formula  space group  case  functional  remark  γ (relative to bulk and molecular H2) [J/m²]
wurtzite SiGe  P63mc  (11-20) surface, 11.9 Å film, hydrogen-capped  PBE  -  0.232
GeSi7  Cmm2  (010) surface, 4.7 Å film, hydrogen-capped  PET-OMat-S (machine-learned potential)  -  0.344
SnSi5  P3m1, no. 156  (11-20)-oriented surface, hydrogen-terminated film, 6.0 Å thick  r2SCAN  -  0.089
SnGe3  C2/m  (001) surface, 14.3 Å film, hydrogen-capped  PBE+D3(BJ)  doubtful: it includes the strain energy of another functional's geometry  0.775
SnSi2Ge3  P3m1, no. 156  (11-20)-oriented surface, hydrogen-terminated film, 6.2 Å thick  PBE  -  0.217
4H-SiC  -  (10-10)-oriented surface, hydrogen-terminated film, 5.4 Å thick  PET-OMat-S (machine-learned potential)  -  -0.168
GeSi3  R3m, no. 160  (11-20)-oriented surface, hydrogen-terminated film, 7.8 Å thick  BLYP  doubtful: it includes the strain energy of another functional's geometry  -0.027
SnGe  Pmma, no. 51  (001)-oriented surface, hydrogen-terminated film, 12.3 Å thick  PBE  doubtful: it includes the strain energy of another functional's geometry  0.815
diamond-cubic Ge  Fd-3m, no. 227  (001)-oriented surface, hydrogen-terminated film, 15.6 Å thick  PBEsol  -  0.605
SnSi3  P3m1, no. 156  (11-20)-oriented surface, hydrogen-terminated film, 8.0 Å thick  PBEsol  -  0.133
SnGeSi4  Imm2  (010) surface, 18.0 Å film, hydrogen-capped  r2SCAN  -  0.152
SnGe2  C2/m, no. 12  (100)-oriented surface, hydrogen-terminated film, 12.6 Å thick  PET-MAD-S 1.6 (machine-learned potential)  -  0.524
diamond (C)  -  (110)-oriented surface, hydrogen-terminated film, 6.3 Å thick  PBEsol  -  -0.793
SnGe4Si  Imm2, no. 44  (100)-oriented surface, hydrogen-terminated film, 4.1 Å thick  PET-OMat-S (machine-learned potential)  -  0.219
wurtzite SnC  -  (11-20)-oriented surface, hydrogen-terminated film, 3.5 Å thick  PBEsol  -  -0.325
diamond cubic Si  -  (111)-oriented surface, hydrogen-terminated film, 18.8 Å thick  SCAN  -  0.114
gray tin (Sn)  -  (001)-oriented surface, hydrogen-terminated film, 11.4 Å thick  PBEsol  -  0.634
Sn2GeSi  R3m, no. 160  (11-20)-oriented surface, hydrogen-terminated film, 6.4 Å thick  PET-OMat-S (machine-learned potential)  -  0.104
SnSiGe2  R3m, no. 160  (11-20)-oriented surface, hydrogen-terminated film, 8.4 Å thick  PET-MAD-S 1.6 (machine-learned potential)  -  0.328
Ge2Si  P3m1  (11-20) surface, 4.0 Å film, hydrogen-capped  PET-OMat-S (machine-learned potential)  -  0.175
Si3GeSn2  I-4m2, no. 119  (100)-oriented surface, hydrogen-terminated film, 6.2 Å thick  PET-MAD-S 1.6 (machine-learned potential)  -  0.343
SnGeSi  Imm2, no. 44  (100)-oriented surface, hydrogen-terminated film, 6.2 Å thick  PBEsol  -  0.300
SiSn  P3m1, no. 156  (11-20)-oriented surface, hydrogen-terminated film, 8.5 Å thick  PBE  doubtful: it includes the strain energy of another functional's geometry  0.283